At the r2SCAN+U level, LaCoAsO6 (space group C2) shows an E_form of -2.05 eV/atom.

At the r2SCAN level, Sc₆RhSn₂ (space group P6̄2m) shows a Bader partial charge averaged over Sc sites of 1.33 e, a Bader partial charge averaged over Rh sites of -3.44 e and a Bader partial charge averaged over Sn sites of -2.27 e.

According to r2SCAN+rVV10, RbFeS₂ (space group C2/c) has a volume per atom of 26.1 Å3/atom.

At the r2SCAN+rVV10 level, RbAg3ZrS4 (space group P-43m) shows a volume per atom of 27.8 Å3/atom.

According to r2SCAN, Zr₁₂In₃Al (space group P4/mmm) has a CIELAB lightness of 80, a CIELAB a* of -2, a yellowness (b*) of 1 and a CIELAB chroma of 2.

According to r2SCAN+rVV10, C₁₇H₁₃BrClNO (space group P1̄) has an electron effective mass mn* (density of states) of 6.3 m₀, a NC (300 K) of 4e+20 per cm³, a splitting between the lowest and second-lowest conduction bands of 0.00 eV, an effective hole mass of 6.7 m₀, a density-of-states mass md* for holes of 4.9 m₀ and an effective density of states in the valence band at room temperature of 2.7e+20 per cm³.

According to r2SCAN, NbV₃Mo₄ (space group P4/mmm) has an ε1 at 633 nm of -1.1 and an ε″(633 nm) of 28.

According to HSE06, Rb₂WBr₂F₄ (space group I4/mmm) has a calculated E_gap of 2.50 eV.

According to r2SCAN, Mg8Pd2Bi (space group C2/m) has an interband part of Im ε(ω) at a photon energy of 0.5 eV of 86, an interband part of Im ε(ω) at a photon energy of 0.75 eV of 53, an interband part of Im ε(ω) at a photon energy of 1 eV of 43, an interband part of Im ε(ω) at a photon energy of 1.25 eV of 34, an interband part of Im ε(ω) at a photon energy of 1.5 eV of 28 and an interband part of Im ε(ω) at a photon energy of 2 eV of 20.

At the r2SCAN level, Hf₃GeC₂ (space group P6₃/mmc) shows an unscreened Drude plasma energy of 4.88 eV, a minimum principal-axis bare plasma energy ħω_p,min of 4.29 eV, a position of the lowest plasmon resonance of 20.17 eV, an αs (opaque sample) of 46 %, a visible light transmission (VLT) through a 10 nm film of 24 % and a spectral width of the indefinite-permittivity range of 0.00 eV.

According to r2SCAN, Gd₃MnGaS₇ (space group P6₃) has a Bader partial charge averaged over Gd sites of 1.96 e, a Bader partial charge averaged over Mn sites of 1.21 e, a Bader partial charge averaged over Ga sites of 1.32 e and a Bader partial charge averaged over S sites of -1.20 e.

According to r2SCAN, TiTa (space group P4/nmm) has a plasma frequency of 4.93 eV, an RMS Fermi velocity of 3.65 ×10⁵ m/s, a figure of merit ρ0λ of 7.95 ×10⁻¹⁶ Ω m², a lowest Drude plasma frequency of 4.75 eV, a maximum plasma frequency of 5.02 eV and a ρλ product along the best axis of 7.66 ×10⁻¹⁶ Ω m².

According to r2SCAN, SmCr₂Si₂ (space group I4/mmm) has an interband part of Im ε(ω) at a photon energy of 3 eV of 17 and an interband part of Im ε(ω) at a photon energy of 5 eV of 7.5.

At the r2SCAN level, La3Ag3Al8 (space group Immm) shows an optical absorption per unit volume of a small spherical particle in water between 400 and 700 nm of 12 μm²/μm³ and an optical absorption per unit volume of a small spherical particle in water between 700 and 1350 nm of 3.7 μm²/μm³.

According to r2SCAN, LaMgRh₂Si₂ (space group P3̄m1) has an interband part of Im ε(ω) at a photon energy of 3 eV of 9.2 and an interband part of Im ε(ω) at a photon energy of 5 eV of 6.3.

At the r2SCAN level, Cr4RhIr (space group F-43m) shows a CIELAB lightness of 85, a CIELAB a* of 0.00, a yellowness (b*) of -2 and a CIELAB chroma of 2.

At the r2SCAN+U level, Li₂PaPuCl₈ (space group P1̄) shows a minimum Li–Cl interatomic distance of 2.34 angstrom, a minimum Pa–Cl interatomic distance of 2.65 angstrom and a minimum Pu–Cl interatomic distance of 2.79 angstrom.

According to r2SCAN+rVV10, Rb3AgI2 (space group I4/mmm) has an electron effective mass mn* (density of states) of 2.2 m₀, a NC (300 K) of 8e+19 per cm³, a splitting between the lowest and second-lowest conduction bands of 0.93 eV, an effective hole mass of 3.7 m₀, a density-of-states mass md* for holes of 11 m₀ and an effective density of states in the valence band at room temperature of 9e+20 per cm³.

At the r2SCAN level, Sc₂Nb₃Si₄ (space group Pnma) shows an average volume of scandium atoms by Bader partitioning of 11.2 Å^3, an average volume of niobium atoms by Bader partitioning of 15.6 Å^3 and an average volume of silicon atoms by Bader partitioning of 20.5 Å^3.

According to r2SCAN, TaRu₂ (space group Pnma) has a DOS at the Fermi level (SOC included) of 0.62 per eV per atom and a binding energy per atom relative to free atoms (SOC included) of 6.89 eV/atom.

At the r2SCAN level, Ba₃InZr₂O₉ (space group P3̄m1) shows a zirconium 4d occupation number per atom of 1.9, a centre of gravity of the occupied Zr 4d states with respect to the Fermi energy of -2.55 eV, an oxygen 2p occupation number per atom of 5.1 and a centre of gravity of the occupied O 2p states with respect to the Fermi energy of -1.49 eV.

According to r2SCAN with spin–orbit coupling, Na₃WO₄Cl (space group P4/nmm) has a valence-band spin splitting of 0.00 meV, a valence-band spin-splitting coefficient α of 0.00 eV Å, a spin-splitting energy ΔE (CB) of 0.00 meV and a linear spin-splitting coefficient of the conduction band of 0.00 eV Å.

According to r2SCAN, filled skutterudite SrRu₄As₁₂ has a main component Vzz of the EFG tensor at Sr of 0.00 ×10²¹ V/m², a main component Vzz of the EFG tensor at Ru of 6.99 ×10²¹ V/m², an EFG asymmetry (Ru) of 0.00, a modulus of the ruthenium nuclear quadrupole coupling e²Qq/h of 77.7 MHz, a highest zero-field quadrupole resonance frequency of the Ru nuclei of 23.3 MHz and a main component Vzz of the EFG tensor at As of -13.3 ×10²¹ V/m².

At the r2SCAN level, MnFe₄Pd₁₅ (space group P4/mmm) shows a magnetization of 0.91 T and a spin polarization at EF of -48 %.